According to hybrid DFT (HSE06), a substitutional W impurity at the Al site in ordered Ga0.875Al0.125As (F-43m, no. 216) (ordered alloy) (remark: a charge may not be stable) has a lower end of the stable charge-state range of -1 e. At the DFT-LDA level, a bilayer of WSiGeN4 (N-Si-N-W-N-Ge-N from the bottom) on WSiGeN4 (N-Ge-N-W-N-Si-N from the bottom) in AbBcBbA CbBaBbC stacking (anion positions in capital letters, lowest atomic plane first) (remark: not checked against measurements) shows a relative energy with respect to AbBcBbA BaAcAaB stacking of 51.78 meV per unit cell, a vdW gap d_vdW (atomic plane to atomic plane) of 3.195 angstrom, a frequency of the shearing vibration between rigid layers of 5.0 1/cm and a rigid-layer breathing mode frequency of 18.6 1/cm. According to DFT (r2SCAN), an O atom (of a hydroxyl; neighbours Ga at 1.88 Å (which has 4 O), In at 2.14 Å (4 O); H at 0.967 Å; 0.97 Å from the defect) at two interstitial H from a split H2 (charge 0; as one H on metal and a hydroxyl; the metals nearest to either H are Zn at 1.9 Å, In at 1.9 Å, Ga at 2.4 Å, In at 2.5 Å and Zn at 3.2 Å) in InGaZnO4 in a low-density amorphous state at 4.75 g/cm³ (remark: not checked against measurements; a learned potential made the glass; with the core hole its sign may differ) has an initial-state O 1s core-level shift (CLS) from the mean O binding energy in the defect-free film of 1.83 eV and an initial-state oxygen 1s core-electron binding energy minus that of the same atom without the defect of 2.61 eV. At the B2GP-PLYP-D3(BJ)//ωB97X-D3(BJ) level, the MgCl⁺ + NiPr2 + 2e⁻ channel in electron ionization of gas-phase MgCl(NiPr2) (remark: not checked against measurements) shows a thermochemical threshold at 0 K of 10.84 eV. At the ωB97X-D3(BJ) level, gaseous Hf(NiPr2)(OMe)3⁻ (doublet, anion of: (diisopropylamido)trimethoxohafnium) (remark: the ion is at best metastable) shows a maximum bond angle θ(O-Hf-O) of 159 degrees. At the rev-vdW-DF2 level, the decomposition of surface-bound SiBrI2 to surface-bound SiI2 and Br on Si-terminated ZrSi2(021) (c < a < b) shows a Br-Si bond length in the transition state (breaking bond) of 2.88 angstrom, an imaginary frequency of the transition state (magnitude, rigid slab) of 56 1/cm, a net adsorbate charge at the transition state from Bader analysis of -0.65 e and a zero-point vibrational energy correction to the forward reaction barrier of -0.02 eV. According to DFT (r2SCAN), a substitutional Mo impurity at the Rh site in AlRh (Pm-3m, no. 221) (remark: not checked against measurements) has a Mo impurity formation energy, referenced to bulk Mo and bulk Rh of 2.25 eV. According to rev-vdW-DF2//r2SCAN+rVV10, the reaction Mg(NH2)* + F* → Mg vacancy + MgF(NH2)(g) at a top Mg atom (originally bonded to 5 F) on MgF2(110) slab (surface area of 1.58 nm² per cell) (remark: not checked against measurements; a state may be metastable) has an etch product desorption energy of 4.97 eV.